Calculated properties

Q: What does rSCAN give for w-BN in P6₃mc, #186 (-1.5% uniaxial strain along [11-20])?
A: The E(ε) − E(0) is 4.254 meV/atom and the σ (uniaxial, tension positive) is -15.20 GPa.

Q: What does DFT (PBEsol) give for ZnTaVO₆ in P1, #1 (+3% biaxial strain in the (001) plane, other dimensions held)?
A: The E(ε) − E(0) is 10.05 meV/atom and the mean in-plane normal stress in the tension-positive convention is 3.568 GPa.

Q: What does AM05 give for CsRb₂At₃ in P-3m1, #164 (+0.5% biaxial strain in the (0001) plane)?
A: The E(ε) − E(0) is 0.064 meV/atom and the mean in-plane normal stress in the tension-positive convention is 0.051 GPa.

Q: What does DFT (PBEsol) give for Ba4As2HBr in R-3m (+3% biaxial strain in the (0001) plane, other dimensions held)?
A: The E(ε) − E(0) is 12.47 meV/atom and the mean in-plane normal stress in the tension-positive convention is 1.890 GPa.

Task: estimate the rVV10 result for skippenite (Bi₂Se₂Te) in R-3m, #166 (-1.5% biaxial strain in the (0001) plane).
Answer: E(ε) − E(0) 3.219 meV/atom and mean in-plane normal stress in the tension-positive convention -1.090 GPa

Task: estimate the DFT (PBEsol) result for NiPtAg₂O₄ in P2/m, #10 (+3% uniaxial strain along [010]).
Answer: E(ε) − E(0) 6.652 meV/atom and σ (uniaxial, tension positive) 5.577 GPa

Task: estimate the AM05 result for gamma-TeO₂ (-3.6% uniaxial strain along [100], other dimensions held).
Answer: E(ε) − E(0) 3.720 meV/atom and σ (uniaxial, tension positive) -1.754 GPa

Task: estimate the r²SCAN+D3(BJ)-ATM result for LuCuO₂ in P6₃/mmc, #194 (-1.5% biaxial strain in the (10-10) plane).
Answer: E(ε) − E(0) 6.162 meV/atom and mean in-plane normal stress in the tension-positive convention -4.651 GPa

Q: What does PET-MAD-S 1.6 (machine-learned potential) give for Cs₂MgI₂Cl₂ in I4/mmm, #139 (-2.25% uniaxial strain along [100], other dimensions held)?
A: The E(ε) − E(0) is 1.987 meV/atom and the σ (uniaxial, tension positive) is -0.789 GPa.

Q: What does MACE-MPA-0+D3(BJ) (machine-learned potential) give for Rb₂CuAgZn₂Se₄ in C2/m, #12 (-0.8% uniaxial strain along [100])?
A: The E(ε) − E(0) is 0.182 meV/atom and the σ (uniaxial, tension positive) is -0.280 GPa.

Q: What does PET-OMat-S (machine-learned potential) give for Cu in Fm-3m (-1% uniaxial strain along [110])?
A: The E(ε) − E(0) is 0.535 meV/atom and the σ (uniaxial, tension positive) is -1.500 GPa.

Task: estimate the Tersoff (force field) result for Ge2Si in P-3m1 (-0.75% biaxial strain in the (0001) plane).
Answer: E(ε) − E(0) 1.504 meV/atom and mean in-plane normal stress in the tension-positive convention -1.496 GPa